DFT results

HSE06 hybrid DFT gives Cu3In3Al2As2Se6 (#217) a computed smallest direct band-gap energy Eg,dir of 1.38 eV.
r2SCAN meta-GGA gives CuZr2N3 (#194) a bulk modulus B0 of 201 GPa.
r2SCAN meta-GGA gives AuAs2 (Pbcn) a volume per atom of 22.7 Å^3/atom.
HSEsol gives SrLa11Mo11TcN36 (P1) a volume per atom of 15.8 Å^3/atom.